First-principles data

[DFT (r2SCAN)] V7Pt (space group Im-3m), Cu dopant on a Pt site (Cu(Pt)), site fraction 1/4: length of lattice vector a = 5.964 Å, mean dopant–neighbour distance over the 8 closest atoms = 2.540 Å, volumetric strain based on volume per atom = -0.611 %
[DFT (r2SCAN)] Ni3Zn2O8 (space group C2/m), S dopant on an O site (S(O)) (next to 3 Ni), x_S = 12.5%: length of lattice vector a = 9.059 Å, b-axis length = 5.772 Å, lattice constant c = 5.214 Å, mean dopant–neighbour distance over the 3 closest atoms = 2.020 Å, volumetric strain based on volume per atom = 5.415 %
[r2SCAN+D3(BJ)] ZrSeTe (space group Cm): length of lattice vector a = 14.72 Å, b-axis length = 3.882 Å, lattice constant c = 13.48 Å, volumetric mass density = 5.778 g/cm^3, avg. NN distance rNN = 2.746 Å, β (conventional cell) = 117.3 degrees
[hybrid DFT (HSE06)] Mg2SiO4 (space group P-3m1), Ta dopant on a Mg site (Ta(Mg)) (site 1 of 2), site fraction 1/8: length of lattice vector a = 6.057 Å, lattice constant c = 4.743 Å, mean dopant–neighbour distance over the 6 closest atoms = 2.276 Å, volumetric strain based on volume per atom = 3.040 %
[DFT (r2SCAN)] K2TlVSe4 (space group I-42m): length of lattice vector a = 7.942 Å, lattice constant c = 7.768 Å, volumetric mass density = 4.402 g/cm^3, avg. NN distance rNN = 2.638 Å, minimum atomic pair distance r_min = 2.290 Å
[DFT (r2SCAN)] SrSn2Se3 (space group C2/m), In dopant on a Sn site (In(Sn)), site fraction 1/10: length of lattice vector a = 7.474 Å, b-axis length = 13.01 Å, lattice constant c = 4.336 Å, mean dopant–neighbour distance over the 6 closest atoms = 3.067 Å, volumetric strain based on volume per atom = -0.343 %
[r2SCAN+D3(BJ)] La2SeSTe4 (space group Amm2): length of lattice vector a = 4.263 Å, b-axis length = 4.300 Å, lattice constant c = 25.48 Å, volumetric mass density = 6.394 g/cm^3, avg. NN distance rNN = 2.992 Å, average spacing between neighboring layers = 12.74 Å
[hybrid DFT (HSE06)] Ti3SiO8 (space group Pm), vanadium dopant on a Ti site (site 3 of 3), site fraction 1/6: length of lattice vector a = 5.770 Å, b-axis length = 3.680 Å, lattice constant c = 8.579 Å, mean dopant–neighbour distance over the 5 closest atoms = 1.852 Å, volumetric strain based on volume per atom = -0.811 %
[DFT (r2SCAN)] Ti2NbCN2 (space group I4mm): length of lattice vector a = 3.057 Å, lattice constant c = 13.04 Å
[DFT (r2SCAN)] CaNi4O8 (space group R-3m), S substituting for O (site 1 of 2), 1 in 16: length of lattice vector a = 5.722 Å, lattice constant c = 16.54 Å, mean dopant–neighbour distance over the 3 closest atoms = 2.191 Å, volumetric strain based on volume per atom = 1.367 %
[DFT (r2SCAN)] Y3Cu8Ga (space group Cm): length of lattice vector a = 8.853 Å, b-axis length = 5.114 Å, lattice constant c = 8.899 Å
[DFT (r2SCAN)] ordered Sc0.5Al0.5N (space group Pm), Ga dopant on an Al site (Ga(Al)) (site 3 of 4), site fraction 1/8: length of lattice vector a = 5.804 Å, b-axis length = 3.323 Å, lattice constant c = 10.23 Å, mean dopant–neighbour distance over the 4 closest atoms = 1.972 Å, volumetric strain based on volume per atom = 0.718 %
[DFT (r2SCAN)] Sr2Rh4AgSb3 (space group P-4m2), Pd dopant on a Rh site (Pd(Rh)) (site 1 of 3), site fraction 1/16: length of lattice vector a = 4.489 Å, lattice constant c = 10.76 Å, mean dopant–neighbour distance over the 4 closest atoms = 2.674 Å, volumetric strain based on volume per atom = 0.661 %
[DFT (r2SCAN)] Cu2GeS3 (space group Fdd2), Se dopant on a S site (Se(S)) (site 1 of 3), site fraction 1/12: length of lattice vector a = 7.501 Å, b-axis length = 22.51 Å, lattice constant c = 10.53 Å, mean dopant–neighbour distance over the 4 closest atoms = 2.381 Å, volumetric strain based on volume per atom = 1.433 %
[DFT (r2SCAN)] Be2HgZnSe4 (space group Cm), As dopant on a Se site (As(Se)) (next to 3 Be and 1 Zn), x_As = 12.5%: length of lattice vector a = 13.26 Å, b-axis length = 3.832 Å, lattice constant c = 6.754 Å, mean dopant–neighbour distance over the 4 closest atoms = 2.303 Å, volumetric strain based on volume per atom = -1.103 %
[DFT (r2SCAN)] MgPb2SnTe4 (space group P2/m): length of lattice vector a = 7.761 Å, b-axis length = 4.491 Å, lattice constant c = 7.820 Å